Simulation summary

crystal & symmetry & case & method & remark & result \\
\hline
PbSnS$_2$ & P2$_1$/c & ultrathin sheet, thickness 1 layer & GW (G0W0@r2SCAN) & - & calculated lowest direct bandgap 2.877 eV \\
Sr$_2$ZnGeN(010) surface & P2$_1$/m & d$_{slab}$ = 7.5 Å & HISS & doubtful & electron affinity χ 2.49 eV \\
Co$_2$Cu$_2$Ni & C2/m & - & EAM (force field) & - & G$_{VRH}$ 67.45 GPa; Young's modulus E in the Hill approximation 177.1 GPa; highest zone-center phonon frequency of the computed cell 274.8 cm^-1; ΔE$_{mix}$ vs. I4/m Co$_4$Ni and I4/m Cu$_4$Ni 15.52 meV atom⁻¹; ν$_{VRH}$ 0.312; polycrystalline longitudinal elastic wave velocity v$_l$ 5.271 km s⁻¹ \\
CaAu3Zn3 & P63/m & (0001) surface, 4.2 Å film & DFT-HSE06 & doubtful & calculated lowest direct bandgap 0.528 eV \\
SrMg$_9$Ag$_2$ & P6/mmm & In$_{Ag}$, 1 of 12 replaced & PET-OMat-S (machine-learned potential) & - & energy of substitution 0.24 eV \\
Rh$_4$InSn$_6$ & I$\bar{4}$2m & - & DFT-PBEsol & - & mean density of states in a window of roughly ±0.4 eV centred on E$_F$ 0.379 states/eV per atom; G$_{VRH}$ 46.52 GPa; Young's modulus E in the Hill approximation 123.1 GPa; elastic modulus C$_{11}$ 190.9 GPa; elastic modulus C$_{12}$ 63.89 GPa; elastic modulus C$_{13}$ 83.48 GPa \\
Ga$_3$As$_2$Sb & R3 & V$_{Ga}^{0}$ (site 4 of 4), 24-site supercell & optB88-vdW & doubtful: the moment doesn't fit the electron count, so bands are partly filled on this k-mesh & total spin magnetic moment of the cell 1.179 μ_B; highest spin moment of any atom 0.103 μ_B \\
La$_2$ScRh$_4$Ge$_3$ & C222 & As$_{Ge}$ (5-fold site), 1 of 9 replaced & DFT-PBEsol & - & mean density of states in a window of roughly ±0.4 eV centred on E$_F$ 0.614 states/eV per atom \\
cubic Laves phase NbCr$_2$ & - & vanadium on the Cr site, 1 of 16 replaced & LAK & - & mean density of states in a window of roughly ±0.4 eV centred on E$_F$ 0.891 states/eV per atom \\
V$_6$Au(10$\bar{1}$0) surface & R$\bar{3}$ & d$_{slab}$ = 9.7 Å & DFT-r2SCAN & - & mean density of states in a window of roughly ±0.2 eV centred on E$_F$ 1.116 states/eV per atom \\
ordered Hf$_{0.5}$Ti$_{0.5}$Te$_2$ & P2/m & - & DFT-r2SCAN & - & calculated energy gap 0.00 eV \\
MgCd$_3$S$_3$Se & Pm & - & DFT-r2SCAN & - & lattice parameter along the a axis 6.773 Å; lattice parameter b 4.169 Å; cell parameter along the c axis 7.225 Å \\
tetragonal PbTiO$_3$ & - & Cr$_{Ti}$, 1 of 8 replaced & DFT-r2SCAN & - & lattice parameter along the a axis 3.844 Å; cell parameter along the c axis 4.426 Å; average nearest-neighbor distance at the 5-coordinate dopant site 1.894 Å; atomic volume change ΔΩ/Ω$_0$ -1.268 % \\
In$_2$CuMnS$_4$ & I$\bar{4}$2m & Re$_{Mn}$, 1 of 4 replaced & DFT-PBEsol & - & mean density of states in a window of roughly ±0.4 eV centred on E$_F$ 0.371 states/eV per atom; spin polarisation in the vicinity of the Fermi level -28.76 %; total spin magnetic moment of the cell 13.48 μ_B; highest spin moment of any atom 4.016 μ_B \\
CaLa$_5$(110) surface & P4/mmm & d$_{slab}$ = 5.1 Å & DFT-r2SCAN & - & calculated energy gap 0.00 eV \\
GeP & R3m & ultrathin sheet, thickness 1 layer & DFT-r2SCAN & - & electron affinity χ 4.30 eV \\
Co$_{11}$Pb$_4$Si & Pm$\bar{3}$m & - & DFT-PBEsol & - & ρ 11.73 g/cm³; nearest-neighbor distance averaged over all atoms 2.551 Å; lattice parameter along the a axis 5.972 Å; average nearest-neighbor distance around Si (CN = 8) 2.515 Å; average nearest-neighbor distance around Pb (CN = 8) 2.587 Å \\
HfTaB$_4$(11$\bar{2}$0) surface & P6/mmm & d$_{slab}$ = 4.7 Å & DFT-PBEsol & - & surface energy γ 3.44 J/m2 \\
Sr$_2$SnGe$_2$ & P4/mbm & Sr$_{i}^{0}$, 30-atom supercell, referenced to the pure elements & optB88-vdW & doubtful: it includes the strain energy of another functional's geometry & formation enthalpy 2.08 eV \\
GdCuCd(10$\bar{1}$0) surface & P$\bar{6}$2m & d$_{slab}$ = 12.8 Å & DFT-HSE06 & - & net magnetic moment μ 2.68 Bohr magnetons per atom \\
Pb$_4$O$_2$SBr$_2$ & C2/m & - & DFT-PBEsol & - & polycrystalline transverse sound velocity 1.384 km s⁻¹; Debye temperature Θ$_D$ from the average sound velocity 157.3 K \\
Pt$_2$Pd$_5$ & C2/m & - & N12 & - & mean density of states in a window of roughly ±0.4 eV centred on E$_F$ 1.718 states/eV per atom \\
MnV2O4 & I41/amd & Pb substituting for V, 1 in 8 & DFT-r2SCAN & not the ground state & lattice parameter along the a axis 6.159 Å; cell parameter along the c axis 8.474 Å; average nearest-neighbor distance at the 6-coordinate dopant site 2.407 Å; atomic volume change ΔΩ/Ω$_0$ 4.878 % \\
Pd$_3$V$_2$S$_8$ & - & P$_{S}$ (3-fold site) in a sheet, 3.12% P-doped & DFT-PBEsol & doubtful: the cells may differ in a second way, such as a distortion that only some of them made, so their differences needn't come from the stated change & total spin magnetic moment of the cell 1 μ_B \\